We ran r²SCAN+rVV10 on P3̄m1 Ta₂C(011̄1)/P3̄m1 Ba₅Nb₄O₁₅(0001) and found that its shortest nearest-neighbor distance across the interface is 2.00 Å and its interfacial dipole energy is 2.41 eV. We ran r²SCAN+rVV10 on Im3̄m Ir₃Ge₇(110)/P3₂21 SiO₂(011̄1) and found that its shortest nearest-neighbor distance across the interface is 1.79 Å.